Calculated properties

Task: estimate the HISS result for NiWSe4 (P2/c, no. 13).
Answer: calculated band gap 0.00 eV

Experiment gives TiN (fcc metal lattice, Fm-3m) a formation enthalpy of -337.9 kJ/mol (298 K).
Q: What does RPA@PBEsol give for B3 TiN (remark: doubtful: it includes the strain energy of another functional's geometry)?
A: The energy of formation is -1.35 eV/atom.

Q: What does PBEsol give for HfTi2C3 (P-3m1, no. 164)?
A: The lattice constant a is 3.678 Å, the lattice constant c is 13.09 Å, the density is 6.719 g/cm³, the mean distance to the nearest neighbour is 2.106 Å, the shortest distance from Ti to its first shell of neighbours is 2.095 Å and the longest distance from Ti to its first shell of neighbours is 2.209 Å.

Task: estimate the r2SCANh result for LiAg4Br5 (I4/m).
Answer: calculated smallest direct gap 3.257 eV

Q: What does r2SCAN+SOC give for BaSrCd2Zn2 (P-3m1, no. 164)?
A: The energy of formation is -0.28 eV/atom.

Task: estimate the r²SCAN result for LiAlSn2O6 (R3, no. 146).
Answer: volume 10.6 Å³/atom

Task: estimate the PBEsol result for Sr2ZnO3 (Pnma) (+2% biaxial strain in the (100) plane, other dimensions held) (remark: without LO-TO splitting).
Answer: top optical phonon 509 cm-1

Q: What does HSE06 give for CdZn6S7 (R3m) (+5.4% shear strain between [11-20] and [0001])?
A: The mean distance to the nearest neighbour is 2.358 Å, the shortest distance from S to its first shell of neighbours is 2.343 Å and the longest distance from S to its first shell of neighbours is 2.538 Å.